Calculated properties

r2SCAN meta-GGA run on non-crystalline In–Ga–Zn oxide with [In]:[Ga]:[Zn] = 1:4:1, Ga atom (with a share of the trapped electrons; neighbours O at 1.86, 1.94 and 2.00 Å; nearest metal Ga at 2.49 Å; 2.25 Å from the defect) at an O vacancy (charge 0; the missing O was bonded to 3 Ga; nearest metals Ga at 2.2 Å, Ga at 2.3 Å, Ga at 2.3 Å, Zn at 2.8 Å and Ga at 3.1 Å) (remark: such values missed their lab check; a learned potential made the glass; includes a lasting rearrangement of the glass) finished: ⁷¹Ga C_Q = -21.8 MHz, ηQ = 0.66
HSE06 on r²SCAN geometries run on amorphous form of Ga2O3, Ga atom (bonded to 6 O; 3.95 Å from the defect) at interstitial H (charge -1; as H on metal; nearest metals Ga at 1.5 Å, Ga at 2.4 Å, Ga at 3.1 Å, Ga at 3.2 Å and Ga at 3.3 Å) (remark: such values missed their lab check; a learned potential made the glass; usually not the lowest form at this charge) finished: ⁷¹Ga C_Q = 15.7 MHz
r2SCAN meta-GGA run on amorphous Ga-Zn oxide (Ga:Zn = 5:1), Ga atom (neighbours O at 1.82, 1.83, 1.87 and 1.92 Å; nearest metal Ga at 2.98 Å; 2.06 Å from the defect) at an O vacancy (charge +2; the missing O was bonded to 3 Ga; nearest metals Ga at 2.0 Å, Ga at 2.1 Å, Ga at 2.7 Å, Ga at 2.9 Å and Ga at 3.3 Å) (remark: such values missed their lab check; a learned potential made the glass; includes a lasting rearrangement of the glass) finished: ⁷¹Ga C_Q = 35.2 MHz, ηQ = 0.24
LAK on r²SCAN geometries run on amorphous indium-gallium oxide (1:2 In:Ga), Ga atom (neighbours O at 1.81, 1.82, 1.84 and 1.92 Å; nearest metal Ga at 2.91 Å; 2.51 Å from the defect) at interstitial H (charge +1; as a hydroxyl; nearest metals Ga at 2.5 Å, In at 2.6 Å, Ga at 2.7 Å, Ga at 2.8 Å and In at 3.2 Å) (remark: such values missed their lab check; a learned potential made the glass; the sign means little, as η is near 1) finished: ⁷¹Ga C_Q = -22.8 MHz, ηQ = 0.96
LAK on r²SCAN geometries run on amorphous Ga-Zn oxide (Ga:Zn = 1:2), Ga atom (bonded to 4 O at 1.83 to 1.87 Å) (the 2nd highest in coupling of 3 such), defect-free, quenched sample 5 (remark: such values missed their lab check; a learned potential made the glass) finished: ⁷¹Ga C_Q = 11.7 MHz
LAK on r²SCAN geometries run on reduced-density amorphous InGaZnO4 (ρ = 5.24 g cm⁻³), Ga atom (bonded to 4 O; 3.33 Å from the defect) at an O vacancy holding one H (charge -1; as H on metal; the missing O was bonded to 2 In and 1 Zn; nearest metals In at 1.5 Å, In at 1.8 Å, Zn at 2.1 Å, Ga at 3.3 Å and Zn at 3.5 Å) (remark: such values missed their lab check; a learned potential made the glass; it may ionize in a larger cell; metals trap two of the electrons, and in HSE06 such forms are almost never as stable as charge +1) finished: ⁷¹Ga C_Q = 25.8 MHz
HSE06 on r²SCAN geometries run on amorphous indium-gallium oxide (2:1 In:Ga), Ga atom (bonded to 5 O; 3.61 Å from the defect) at interstitial H (charge -1; as a hydroxyl; nearest metals Ga at 2.4 Å, In at 2.7 Å, In at 2.8 Å, Ga at 2.8 Å and In at 3.0 Å) (remark: such values missed their lab check; a learned potential made the glass; it may ionize in a larger cell; metals trap two of the electrons, and in HSE06 such forms are almost never as stable as charge +1; the sign means little, as η is near 1) finished: ⁷¹Ga C_Q = 14.0 MHz
LAK on r²SCAN geometries run on amorphous gallium-zinc oxide (2:1 Ga:Zn), Ga atom (bonded to 4 O; 3.62 Å from the defect) at an O vacancy holding two H (charge +2; as one H on metal and a hydroxyl; the missing O was bonded to 2 Ga and 2 Zn; nearest metals Ga at 1.7 Å, Ga at 2.3 Å, Zn at 2.4 Å, Zn at 2.5 Å and Ga at 3.5 Å) (remark: such values missed their lab check; a learned potential made the glass) finished: ⁷¹Ga C_Q = -14.1 MHz